DFT results

Task: estimate the HISS result for hexagonal CuYIn in P6_3/mmc.
Answer: calculated band gap Eg 0.00 eV